DFT results

We ran HSE06 on Hf$_{2}$RuPdP$_{2}$ (I$\bar{4}$2d) and found that its calculated band gap is 1.43 eV. When xenon difluoride (XeF$_{2}$) (I4/mmm) (-1.5% axial strain in the [001] direction) is calculated with rVV10, the calculated band gap is 2.28 eV. We ran QSGW on wurtzite cadmium sulphide (P6$_{3}$mc) and found that its calculated band gap is 2.87 eV. In the lab, CdS (P63mc) shows a band gap of 2.4 eV (bulk). We ran HSE06 on BaSr$_{2}$Hg$_{4}$ (Immm) ((001) in-plane biaxial strain of -4.5%) and found that its calculated band gap is 0.00 eV. When MgSbS$_{2}$I (C2/m) (cell parameters taken from MgSbSe$_{2}$I) is calculated with DD-r2SCANH, the calculated band gap is 2.06 eV. We ran HSE06 on Zr5TaRu8Ga2 (P2/m) (+2.4% biaxial strain in the (100) plane) and found that its calculated band gap is 0.00 eV. When rocksalt yttrium arsenide (Fm$\bar{3}$m) is calculated with HSE06, the calculated band gap is 0.00 eV. When niobium diphosphide (NbP$_{2}$) (C2/m) ((001) in-plane biaxial strain of +3%) is calculated with HSE06, the calculated band gap is 0.00 eV. We ran WC on TiCoPtAl (F$\bar{4}$3m) and found that its calculated band gap is 0.00 eV. When Nb2RuCo3 (R-3m) (+1.5% biaxial strain in the (0001) plane) is calculated with rMS-RPBEl, the calculated band gap is 0.00 eV. We ran r2SCAN on Ca$_{8}$Pd$_{5}$AuZn$_{2}$ (Fmm2) (Fmm2 atomic arrangement with 33% mixed pairs) and found that its calculated band gap is 0.00 eV. When RuIn$_{3}$ (P4$_{2}$/mnm) (-1.6% axial strain in the [100] direction) is calculated with r2SCAN (remark: doubtful: the k-points may have missed a band edge, or a crossing of bands), the calculated band gap is 0.39 eV. We ran HSEsol on Ag2In2GaSn3 (C222) (remark: doubtful: it relaxed to a cell whose proportions differ from the given one's by over 8%) and found that its calculated band gap is 0.00 eV. When Ir$_{2}$Sn$_{2}$SeS (Pc) is calculated with TPSSh, the calculated band gap is 1.03 eV. When pyrolusite (manganese dioxide) ((001) in-plane biaxial strain of +1.5%) is calculated with HISS, the calculated band gap is 2.36 eV. Measurements on unstrained MnO2 (β, P42/mnm) find a band gap of 0.26 eV. We ran MN12-SX on 6H-zinc sulphide (uniaxially strained by +3% along [11$\bar{2}$0], zero transverse strain) and found that its calculated band gap is 2.96 eV. In the lab, unstrained ZnS (6H, P63mc) shows a band gap of 3.84 eV. When Ag$_{2}$SnSbSe$_{4}$ (P2/m) is calculated with HSE06, the calculated band gap is 0.00 eV. We ran optB88-vdW on RuRh (P$\bar{3}$m1) (+3% axial strain in the [11$\bar{2}$0] direction) and found that its calculated band gap is 0.00 eV. When V$_{4}$CrMn (P4/mmm) (+2.4% (100) biaxial strain, out-of-plane dimension fixed) is calculated with PBEsol+DMFT, the calculated band gap is 0.00 eV. When Cu$_{5}$Zn$_{4}$In (P4/mmm) (uniaxially strained by +1.6% along [110], zero transverse strain) is calculated with HSE06, the calculated band gap is 0.00 eV. When Mn$_{2}$Co$_{21}$B$_{6}$ (Fm$\bar{3}$m) (P = 3 GPa) is calculated with PBEsol+DMFT, the calculated band gap is 0.00 eV. When dimagnesium carbide (Mg$_{2}$C) (Fm$\bar{3}$m) (uniaxially strained by +2% along [111], zero transverse strain) is calculated with HSE06, the calculated band gap is 1.38 eV. We ran vdW-DF on Ba4CuAgAu2O8 (I4/mmm) (at 10 GPa) and found that its calculated band gap is 0.00 eV. We ran r2SCAN+rVV10 on PdZrF$_{6}$ (R$\bar{3}$) and found that its calculated band gap is 0.00 eV.